We ran PBEsol on r²SCAN geometries on Rh-for-Hf substitution in amorphous Hf41Si11N48 (averaged over the different sites) (remark: not checked against measurements; a learned potential made the glass) and found that its substitution energy (against bulk Rh and bulk Hf) is 2.64 eV.
When Ge in place of one Si atom in the top plane of the Mo/Si-terminated tetragonal MoSi2(110) surface is calculated with rev-vdW-DF2 (remark: this method missed its lab check on pure metals), the substitution energy (Ge taken from solid Ge, Si returned to solid Si) is 0.25 eV and the segregation energy (from the like site 4.5 Å deep, negative if this site is favored) is -0.38 eV.
When the Mg_Co defect 2.1 Å beneath the Al/Co-terminated (110) surface of CoAl is calculated with rev-vdW-DF2 (remark: this method missed its lab check on pure metals), the substitution energy (Mg taken from solid Mg, Co returned to ferromagnetic solid Co) is 1.54 eV and the segregation energy (from the like site 4.1 Å deep, negative if this site is favored) is -0.87 eV.
When Pd substituting for one Si atom at a depth of 4.4 Å in Si-terminated C54 TiSi2(111) (a < b < c setting) is calculated with rev-vdW-DF2 (remark: this method missed its lab check on pure metals; the clean surface is partly reconstructed), the substitution energy (Pd taken from solid Pd, Si returned to solid Si) is 0.70 eV.
When Si in place of one Al atom 5.5 Å below the Al-terminated γ-TiAl(110) surface (indices of the four-atom cell) is calculated with BEEF-vdW on rescaled rev-vdW-DF2 geometries (remark: the same calculation in rev-vdW-DF2 missed its lab check on pure metals), the substitution energy (Si taken from solid Si, Al returned to solid Al) is -0.32 eV.
When a single gallium atom substituted into the palladium lattice 3.9 Å beneath the (100) face is calculated with RPBE on rescaled rev-vdW-DF2 geometries (remark: the same calculation in rev-vdW-DF2 missed its lab check on pure metals), the substitution energy (Ga taken from gaseous GaH3 minus 3/2 H2, Pd returned to solid Pd) is -3.22 eV.
We ran BEEF-vdW on rescaled rev-vdW-DF2 geometries on S-doped stepped Ru(10-15) (one dopant atom on the Ru site 2.3 Å below the surface) (remark: the same calculation in rev-vdW-DF2 missed its lab check on pure metals; metastable, as the impurity lies over 1 eV lower away from the site) and found that its substitution energy (S taken from gaseous H2S minus H2, Ru returned to solid Ru) is 1.42 eV and its segregation energy (from the like site 3.9 Å deep, negative if this site is favored) is -0.48 eV.
We ran r²SCAN+rVV10 on rescaled rev-vdW-DF2 geometries on the Al_Co defect 0.1 Å beneath the Co/Si-terminated (100) surface of CoSi (remark: the same calculation in rev-vdW-DF2 missed its lab check on pure metals; the slab may have a lower magnetic state; the clean slab may be magnetic) and found that its substitution energy (Al taken from solid Al, Co returned to ferromagnetic solid Co) is 0.17 eV.
When a single Sn_Si defect 4.5 Å beneath the Si-terminated CoSi2(111) surface is calculated with r²SCAN+rVV10 on rescaled rev-vdW-DF2 geometries (remark: the same calculation in rev-vdW-DF2 missed its lab check on pure metals; the thin clean slab is slightly more stable with its upper planes slid), the substitution energy (Sn taken from solid α-Sn, Si returned to solid Si) is 1.86 eV and the segregation energy (from the like site 6.1 Å deep, negative if this site is favored) is 0.01 eV.
When Nb in place of one Ni atom 0.3 Å below the Ni/Si-terminated NiSi(111) surface (axes b < a < c, Nb relaxes off the site) is calculated with r²SCAN+rVV10 on rescaled rev-vdW-DF2 geometries (remark: the same calculation in rev-vdW-DF2 missed its lab check on pure metals), the substitution energy (Nb taken from solid Nb, Ni returned to ferromagnetic solid Ni) is 0.81 eV and the segregation energy (from the like site 4.0 Å deep, negative if this site is favored) is -0.98 eV.
We ran RPBE on rescaled rev-vdW-DF2 geometries on iridium replacing one host atom in the outermost plane of the molybdenum (110) surface (remark: the same calculation in rev-vdW-DF2 missed its lab check on pure metals) and found that its substitution energy (Ir taken from solid Ir, Mo returned to solid Mo) is -0.57 eV and its segregation energy (from the like site 4.4 Å deep, negative if this site is favored) is -0.89 eV.
We ran RPBE on r²SCAN geometries on Ru-for-Ti substitution in amorphous Ti47N33O20 (averaged over the different sites) (remark: not checked against measurements; a learned potential made the glass) and found that its substitution energy (against bulk Ru and bulk Ti) is 2.92 eV.
When a single platinum atom substituted into the rhodium lattice 3.7 Å beneath the (100) face is calculated with r²SCAN+rVV10 on rescaled rev-vdW-DF2 geometries (remark: the same calculation in rev-vdW-DF2 missed its lab check on pure metals), the substitution energy (Pt taken from solid Pt, Rh returned to solid Rh) is -0.08 eV.
When N_Ir in IrSi(011) (Si-terminated, site depth 0.8 Å) (off-site relaxation of N, indices for a cell with b < a < c) is calculated with BEEF-vdW on rescaled rev-vdW-DF2 geometries (remark: the same calculation in rev-vdW-DF2 missed its lab check on pure metals; run without spin, though it may be magnetic), the substitution energy (N taken from gaseous NH3 minus 3/2 H2, Ir returned to solid Ir) is 2.59 eV.
We ran PBEsol on r²SCAN geometries on Pt-for-W substitution in amorphous WN (averaged over the different sites) (remark: not checked against measurements; a learned potential made the glass) and found that its substitution energy (against bulk Pt and bulk W) is 1.60 eV.
We ran r²SCAN+rVV10 on rescaled rev-vdW-DF2 geometries on a single silver atom substituted into the platinum lattice 2.3 Å beneath the (111) face (remark: the same calculation in rev-vdW-DF2 missed its lab check on pure metals) and found that its substitution energy (Ag taken from solid Ag, Pt returned to solid Pt) is -0.12 eV and its segregation energy (from the like site 4.6 Å deep, negative if this site is favored) is -0.16 eV.